{"compound": "gaseous Hf2(C8H14NO2)2(OiPr)6 in the saturated vapor over solid Hf2(C8H14NO2)2(OiPr)6 (C8H14NO2 has SMILES COCCN=C(C)C=C(C)[O-])", "system": "hypothetical molecular crystal isostructural with the Zr analogue, space group P-1, 1 f.u. per primitive cell", "method": "r²SCAN+rVV10//rev-vdW-DF2", "remark": "the same calculation in rev-vdW-DF2 missed its lab check on differences between like compounds; melting and decomposition are ignored", "equilibrium mole fraction at the temperature corresponding to a vapor pressure of 1 mmHg": 0.0083}
{"compound": "gaseous Zn4(C5H9O)4(Et)4 in the saturated vapor over solid Zn4(C5H9O)4(Et)4 (C5H9O has SMILES [O-]CC1CCC1)", "system": "molecular crystal, space group I41/a, 2 formula units per primitive cell", "method": "PBE0-D4//rev-vdW-DF2", "remark": "the same calculation in rev-vdW-DF2 missed its lab check on differences between like compounds; melting and decomposition are ignored; this method overstates metal-organics' vapor pressures, on average over tenfold", "equilibrium mole fraction at the temperature corresponding to a vapor pressure of 1 mmHg": 1}
{"compound": "gaseous Yb2(C5H5)4(NH2)2 in the saturated vapor over solid Yb2(C5H5)4(NH2)2", "system": "molecular crystal, space group I222", "method": "rev-vdW-DF2", "remark": "this method missed its lab check on differences between like compounds; melting and decomposition are ignored; this method overstates metal-organics' vapor pressures, on average over tenfold; this functional's sublimation energies depend on the pseudopotentials", "equilibrium mole fraction at the temperature corresponding to a vapor pressure of 1 mmHg": 1}
{"compound": "gaseous AlC12H26NO3 in the saturated vapor over solid Al2(C11H23NO3)2(Me)2 (C11H23NO3 has SMILES COCCN(CC(C)(C)[O-])CC(C)(C)[O-])", "system": "molecular crystal in the P-1 structure, primitive cell of 1 formula unit", "method": "r²SCAN+rVV10//rev-vdW-DF2", "remark": "the same calculation in rev-vdW-DF2 missed its lab check on differences between like compounds; melting and decomposition are ignored", "equilibrium mole fraction at the temperature corresponding to a vapor pressure of 1 mmHg": 0.014}
{"compound": "gaseous ZnC7H14O2 in the saturated vapor over solid Zn4(C5H9O2)4(Et)4 (C5H9O2 has SMILES [O-]CC1CCCO1)", "system": "molecular crystal, SG I41/a, 2 f.u./primitive cell", "method": "r²SCAN-D4//rev-vdW-DF2", "remark": "the same calculation in rev-vdW-DF2 missed its lab check on differences between like compounds; melting and decomposition are ignored; this method overstates metal-organics' vapor pressures, on average over tenfold", "equilibrium mole fraction at the temperature corresponding to a vapor pressure of 1 mmHg": 0.087}